First-principles data

compound  case  method  bond angle between the newly attached and departing groups [°]
first intermediate in the aqueous cleavage of the Al-O bond of Al(OH)2(H2O)-OSi(OH)3 (a cluster model of a silicate of Al) by two HF  3 further explicit waters, etchant at 1 mol/L, its parts already together, a path on which the metal first binds the new group; at this point: with the bond whole and a new group other than water on the metal  B3LYP-D4/C-PCM  175
first intermediate in the aqueous cleavage of the Si-Ge bond of Si(GeH3)(OH)2-GeH3 (a cluster model of SiGe) by HF with HCl  3 further explicit waters, etchant at 1 mol/L, its parts already together, associative path; at this point: adduct  B3LYP-D4/C-PCM  95